Computed values

tribarium silicate [I4/mcm, no. 140], oxygen self-interstitial (O(i)); DFT-PBEsol; binding energy of one added O atom 0.33 eV; volume that one added O atom takes up 13.1 Å³; change of the cell's net moment with one O atom added 0.00 μB
Al5 B11 Be4 O28 [P2, no. 3]; DFT-r2SCAN; magnetic moment 0.00 μB per atom
NV⁻ in 3C-SiC at (−0.3, −0.3, 0)% strain; PBE; zero-phonon line 1.116 eV; Huang-Rhys factor S 1.06; Stark dipole along z 0.530 D
BaMg2Pb2 [I4/mmm], (112) surface; DFT-r2SCAN; surface energy 0.57 J/m²